PBEsol predicts that W2GeSi3 [#38] (under biaxial strain of -1.5% in the (001) plane) has a longest distance from Si to its first shell of neighbours of 2.717 Å and a strain normal to the (001) plane of 0.638 %. PBE gives PdPtSi2 [#31] (-1% strain applied along the [010] axis) a longest distance from Si to its first shell of neighbours of 2.849 Å and a mean transverse strain of 0.332 %. PBEsol gives CrMoSi2 [#4] (under biaxial strain of -2.4% in the (001) plane) a longest distance from Si to its first shell of neighbours of 3.101 Å and a strain normal to the (001) plane of 1.885 %. r2SCAN predicts that Si3GeC2 [Cc] (-2.4% biaxial strain in the (001) plane) has a longest distance from Si to its first shell of neighbours of 1.975 Å and a strain normal to the (001) plane of 0.599 %. PBEsol gives Ti3NbSi4 [#47] (under biaxial strain of +2.4% in the (001) plane) a longest distance from Si to its first shell of neighbours of 2.903 Å and a strain normal to the (001) plane of -2.388 %. PBEsol predicts that PdNi3Ge2Si2 [Pm] (+1.6% biaxial strain in the (100) plane) has a longest distance from Si to its first shell of neighbours of 2.844 Å and a strain normal to the (100) plane of -1.461 %. PBEsol predicts that SnSi3O8 [#12] (-3% strain applied along the [010] axis) has a longest distance from Si to its first shell of neighbours of 1.910 Å and a mean transverse strain of 0.995 %. PBEsol gives Ti2SiGe [#12] (under biaxial strain of -2.4% in the (001) plane) a longest distance from Si to its first shell of neighbours of 3.125 Å and a strain normal to the (001) plane of 3.273 %.